Calculated properties

compound & space group & system & observed & theory & remark & E_f [eV atom⁻¹] \\
\hline
NbVO4 & Cmmm & - & - & GGA-PBEsol & not the ground state & -2.55 \\
Y4Se3 & R-3m & - & - & GGA-PBE & - & -1.54 \\
LiGaS2 & P3m1 & - & - & DFT-LDA & - & -1.04 \\
HfTiSi4 & F222 & - & - & PET-OMat-S (machine-learned potential) & - & -0.48 \\
HfGeSi2O8 & Pm & - & - & GGA-PBEsol & doubtful: it includes the strain energy of another functional's geometry & -2.65 \\
PtSnTa2Se8 & P3m1 & - & - & rev-vdW-DF2 & - & -0.53 \\
WTaGe2Si2 & P4mm & - & - & GGA-PBEsol & - & -0.30 \\
HgZnGaSb2 & P2/m & - & - & PET-OMAD-S (machine-learned potential) & - & 0.15 \\
nickel monogermanide & F-43m & - & - & SevenNet-l3i5 (machine-learned potential) & - & 0.24 \\
W2TeO9 & Imma & Imma order with 44% unlike pairs & - & GGA-PBE & - & -1.67 \\
wurtzite carborundum & - & - & SiC (3C, F-43m): formation enthalpy = -62.7 kJ/mol (298 K) & r2SCAN meta-GGA & - & -0.36 \\
Tl2CO & P3m1 & - & - & GGA-PBE & - & 0.56 \\
ordered ZnS0.25Se0.375Te0.375 & Pmm2 & - & - & GGA-PBE & - & -0.35 \\
ordered Ba0.5Sr0.5PbO3 & Imm2 & - & - & MACE-MPA-0 (machine-learned potential) & - & -1.86 \\
ordered Ga0.75Al0.25As0.75Sb0.25 & Pm & - & - & GGA-PBEsol & - & -0.26 \\
GeSe2 & Fdd2 & - & GeSe2 (phase not stated): formation enthalpy = -90 kJ/mol (298 K) & DFT-LDA & doubtful: it includes the strain energy of another functional's geometry & -0.18 \\